* orthorhombic Au2CaGeS4 in I222: GGA-PBEsol (remark: doubtful: it relaxed to a cell whose proportions differ from the given one's by over 8%) formation energy per atom -0.66 eV per atom
* tetragonal Ag2AuMnS4 in I-42m, -0.5% biaxial strain in the (001) plane: GGA-PBEsol min. optical phonon freq. at Γ (imag. as negative) -47.43 cm⁻¹
* orthorhombic Br2Cl2HgNa2 in Cmmm: GGA-PBEsol formation energy per atom -1.29 eV per atom
* cubic LiRuSnTa in F-43m: GGA-PBEsol volume 15.3 Å3/atom
* Ca4BiS2I in I4/mmm: LDA (remark: without LO-TO splitting) highest Γ-point phonon frequency 246 cm⁻¹
* tetragonal Co2Ge2Lu in I4/mmm: HISS min. optical phonon freq. at Γ (imag. as negative) 111.8 cm⁻¹
* tetragonal AlInNi2Pt2Ti2 in P-4m2, at 6 GPa: GGA-PBEsol theoretical band gap 0.00 eV
* orthorhombic AsGa4PSb2 in Pmm2, -1.5% uniaxial strain along [010]: SevenNet-0+D3(BJ) (machine-learned potential) volume 24.6 Å3/atom